First-principles data

crystal  case  method  remark  ⁶¹Ni anisotropic hyperfine interaction constant b (A_∥ = a + 2b) [MHz]
alpha-aluminum oxide  nickel interstitial (Niᵢ), charge +2, spin 1, about S6 symmetry, nucleus: Ni with 6 O at 1.97 Å and 2 Al at 2.24 Å, part of the defect and with the most spin  DD-PBE0 on HSE06 geometries  transition-metal guests' couplings missed their lab check; the orbital term is left out, and may be large  5.41